First-principles data

Formula	Symmetry	Case	Method	Remark	Result
TaGeTe₄	#36	-	rVV10	-	formation energy -0.1 eV per atom
Cd₇ZnS₈	#44	-	LDA	-	calculated gap between filled and empty levels 0.064 eV
L12 AuCu₃	-	In_Au center, 1 in 8	r2SCAN	-	lattice constant a 3.746 Å; mean distance from the doped site to its 12 nearest neighbours 2.671 Å; change in volume per atom 0.731 %
CrRu₃	#187	(112̄0) face, 4.0 Å film	r2SCAN	-	surface energy 3.0 J/m²
Zn4SSeTe2	I-4	neutral Te-on-S antisite, 32-atom cell, from the pure elements	WC	doubtful: it includes the strain energy of another functional's geometry	formation energy 1.3 eV
TiW7	Im-3m	Mg substituting for Ti, 1 in 4	r2SCAN	-	lattice constant a 6.331 Å; mean distance from the doped site to its 8 nearest neighbours 2.766 Å; change in volume per atom 0.256 %
WRh₂	#62	-	r2SCAN	-	lattice constant a 4.776 Å; lattice constant b 4.354 Å; lattice constant c 8.275 Å; density 15.04 g/cm³; mean distance to the nearest neighbour 2.669 Å; shortest distance between two atoms 2.661 Å
Cu3AgHg2Sn2S4Se4	P1	-	LDA	doubtful: it includes the strain energy of another functional's geometry	energy of mixing from Cu2HgSnS2Se2 and Ag2HgSnS2Se2 in the P1 structure 2.337 meV/atom
Cu2O	P43212	(100) surface, 3.7 Å film	r2SCAN	doubtful: a label or description may not fit the structure that was computed	surface energy 0.7 J/m²
NbRh	#123	(101) face, 6.8 Å film	r2SCAN	-	mean distance to the nearest neighbour 2.716 Å; distance between the film's outermost nuclei 4.435 Å; shortest distance between two atoms 2.705 Å
Pd₃Tl₂Se₂	#166	Te_Se center, 1 in 8	r2SCAN	-	lattice constant a 5.844 Å; lattice constant c 15.29 Å; mean distance from the doped site to its 3 nearest neighbours 2.604 Å; change in volume per atom 1.283 %
SrCaAg	#107	(100) face, 9.5 Å film	LDA	-	density of states within about 0.2 eV of the Fermi level 0.773 states/eV per atom
Pt₅NiCu₆	#71	V_Cu (q = 0) center (next to 4 Cu, 1 Ni and 7 Pt), 36-atom cell, from the pure elements	r2SCAN	-	formation energy 1.2 eV
In₃GaPAs₃	#8	(010) face, 10.5 Å film	PBEsol	-	surface energy 0.6 J/m²
Co3PdNi2	P-6m2	neutral Co vacancy (next to 6 Co, 3 Ni and 3 Pd), 54-atom cell	r2SCAN+rVV10	doubtful	net spin moment of the cell 66.76 μB
Al₄AsPSb₂	#5	-	r2SCAN	-	volume 25 Å³ per atom